Simulation summary

When rock-salt MgO:(Sc,N) with 2 Sc_Mg and 2 N_O in 16 formula units (lowest arrangement found, stress-free, space group Fmmm) is calculated with r2SCAN+rVV10 (remark: not checked against measurements), the share of N in the valence band edge is 0.59, the share of O in the valence band edge is 0.28, the share of Sc in the valence band edge is 0.09, the share of Sc in the conduction band edge is 0.78, the share of O in the conduction band edge is 0.09 and the share of Mg in the conduction band edge is 0.07.